DFT results

Calculations on Au<sub>4</sub>Bi<sub>3</sub>Sb (Pm-3m, cubic) with r²SCAN+rVV10 yield a V/N of 24.5 Å^3/atom.
Calculations on LiCu(SO4)F (C2/c) with DFT (r2SCAN) yield a V/N of 10.9 Å^3/atom.